Formula; Space group; Functional; Vibrational free energy F_vib at T = 50 K [meV atom⁻¹]; Vibrational free energy F_vib at T = 100 K [meV atom⁻¹]; Vibrational free energy F_vib at T = 200 K [meV atom⁻¹]; Vibrational free energy F_vib at T = 298 K [meV atom⁻¹]; Vibrational free energy F_vib at T = 600 K [meV atom⁻¹]; Vibrational free energy F_vib at T = 1000 K [meV atom⁻¹]
CuCoF7; Imma; r2SCAN+U; 57; 55; 44; 25; -72; -258
Gd4Zr3O12; P-1; DFT-r2SCAN; 60; 59; 49; 31; -60; -238
SrCaCoN2; C2/m; DFT-r2SCAN; 52; 49; 37; 16; -88; -283
Ti2Pt2InSb; I-42d; DFT-r2SCAN; 30; 27; 8; -22; -156; -393
CoPt8; I4/mmm; DFT-r2SCAN; 23; 18; -6; -41; -192; -453
GdRuO4; P-1; DFT-r2SCAN; 64; 62; 53; 36; -52; -226
PON; I2_12_12_1; DFT-r2SCAN; 115; 115; 110; 101; 46; -74
La2Ag2O2SeS; P4mm; DFT-r2SCAN; 33; 28; 7; -25; -164; -408
Tl2Mn2O7; Fd-3m; r2SCAN+U; 65; 63; 53; 35; -55; -229
CoF2; Fm-3m; r2SCAN+U; 50; 49; 38; 19; -80; -269
BiP3O9; P2_1/c; DFT-r2SCAN; 95; 93; 84; 69; -8; -161
Ag2F5; P-1; DFT-r2SCAN; 45; 41; 25; -1; -120; -335
CaCuN; P4_2/mmc; DFT-r2SCAN; 50; 48; 35; 14; -93; -291
Ba3In2P4; C2/c; r2SCAN+rVV10; 28; 22; -1; -35; -183; -438
Co(SO4)2; C2/m; r2SCAN+U+rVV10; 96; 94; 86; 73; 1; -145
BaYCuTe2Se; Cmcm; r2SCAN+rVV10; 19; 13; -15; -54; -218; -496
Sr2Bi2Ti2OF2; I4/mmm; DFT-r2SCAN; 35; 31; 12; -17; -148; -380
Rb2LiVS4; Fddd; r2SCAN+rVV10; 38; 33; 12; -19; -154; -392
ZnNiFe4O8; R3m; r2SCAN+U; 65; 64; 56; 41; -42; -207
MgRu2O6; P321; DFT-r2SCAN; 75; 74; 69; 57; -14; -162
NaAlI4; Pnma; r2SCAN+rVV10; 18; 8; -26; -72; -257; -561
Na2Zn(PO4)(OH); P2_1/c; DFT-r2SCAN; 98; 96; 86; 70; -14; -176
Mg2MnSe3; Imm2; r2SCAN+rVV10; 32; 28; 8; -22; -158; -397
CoRu7; P-6m2; DFT-r2SCAN; 36; 34; 20; -4; -121; -336
BaPt2S4; P2_1/m; DFT-r2SCAN; 38; 34; 15; -13; -142; -372
BiNbO4; C2/c; DFT-r2SCAN; 59; 57; 44; 24; -76; -264
In3AsTe3; Cm; r2SCAN+rVV10; 20; 12; -18; -59; -229; -515
Zn3In2Se6; R3; r2SCAN+rVV10; 26; 20; -3; -37; -186; -444
Ba2GeTe2Se2; P2_1/m; r2SCAN+rVV10; 19; 11; -19; -61; -233; -522
IrSbSe4; C2/m; r2SCAN+rVV10; 29; 25; 6; -24; -161; -401
Mg3ZnTe4; P-43m; r2SCAN+rVV10; 27; 21; -3; -38; -188; -447
YHf3N4; P6_3/mmc; DFT-r2SCAN; 59; 57; 46; 28; -67; -248